Bi1 Sb3 Te4 Y8 (R-3m)
functional: r2SCAN+rVV10
mean net atomic charge of Y from Bader analysis: 1.69 e
mean net atomic charge of Bi from Bader analysis: -1.77 e
mean net atomic charge of Sb from Bader analysis: -1.89 e
mean net atomic charge of Te from Bader analysis: -1.52 e

lanthanum tin antimonide (La$_{2}$SnSb) (Cmcm)
functional: r2SCAN+rVV10
distance between nearest tin atoms: 3.11 Å
minimum lanthanum–antimony bond distance d$_{min}$: 3.13 Å

PaP2S6 (P42/m)
functional: r2SCAN+rVV10
saturation magnetization: 0.050 T

Ti$_{2}$PdPt intermetallic (P4/mmm)
functional: DFT-r2SCAN
mean local plus induced spin moment per Ti atom: 0.76 μB

Ca2 La4 O2 Sb3 (I4/mmm)
functional: r2SCAN+rVV10
imaginary part of the interband dielectric function at 3 eV: 11
imaginary part of the interband dielectric function at 5 eV: 6.6

Ce1 Co1 O8 P2 (C2/m)
functional: r2SCAN+U shifted to the HSE06 gap
refractive index at 589 nm at 6° to the c axis: 1.74
index of refraction at 25° to the b-axis for a wavelength of 589 nm: 2.30
principal refractive index at 589 nm (26° from a): 2.35

Ge2 K2 O6 Zr1 (C2/m)
functional: DFT-r2SCAN
principal EFG component V$_{zz}$ at the K site: -0.92 ×10²¹ V/m²
(V$_{xx}$ − V$_{yy}$)/V$_{zz}$ at the K site: 0.35
magnitude of the K quadrupole coupling constant: 1.34 MHz
frequency of the uppermost K NQR line: 0.686 MHz
principal EFG component V$_{zz}$ at the Zr site: 2.04 ×10²¹ V/m²
(V$_{xx}$ − V$_{yy}$)/V$_{zz}$ at the Zr site: 0.67

VW intermetallic (Pm-3m)
functional: DFT-r2SCAN
shear modulus μ: 60.3 GPa
elastic modulus: 168 GPa
Poisson coefficient: 0.39
density: 13.5 g/cm³
inverse volume compressibility: 259 GPa
elastic anisotropy (universal index): 0.76

As1 Na1 O1 Pu1 (P4/nmm)
functional: DFT-r2SCAN
volume: 18.9 Å3/atom

sodium thallium gallium iodide (NaTl$_{3}$Ga$_{2}$I$_{6}$) (C2/m)
functional: r2SCAN+rVV10
magnitude of the Ga quadrupole coupling constant: 1.26 MHz
frequency of the uppermost Ga NQR line: 0.647 MHz

YVNi$_{2}$Sn$_{2}$ intermetallic (Pmn2$_{1}$)
functional: r2SCAN shifted to the HSE06 gap
computed blueshift of the absorption onset from the bandgap: 0.37 eV
direct absorption edge (α = 10 μm⁻¹): 1.11 eV
direct contribution to the absorption coefficient at 589 nm: 62 per μm
ideal PCE at 0.5 μm absorber thickness (direct transitions only): 13.2 %

MgPt3Cu2 (Cmmm)
functional: DFT-r2SCAN
L* (CIELAB colour): 80
CIELAB a*: 3
CIELAB b* (+ yellow, − blue): 2
CIELAB chroma C*: 3

yttrium gallium telluride (Y$_{4}$GaTe$_{3}$) (Cmmm)
functional: r2SCAN+rVV10
B$_{0}$: 62 GPa

Ba2MnSi2O7 (C2/c)
functional: r2SCAN+U
volume: 15.3 Å3/atom

Tl2Cu2ZrSe4 (C2/m)
functional: DFT-r2SCAN
m$_{h}$* (∥ b): 0.35 m₀
hole effective mass along a: 1.4 m₀
hole effective mass perpendicular to the ab plane: 25 m₀

SrNiPdGa$_{5}$ intermetallic (Imm2)
functional: DFT-r2SCAN
elastic constant C$_{11}$: 138 GPa
elastic constant C$_{12}$: 60.0 GPa
elastic constant C$_{13}$: 30.1 GPa
elastic constant C$_{22}$: 144 GPa
elastic constant C$_{23}$: 55.8 GPa
elastic constant C$_{33}$: 135 GPa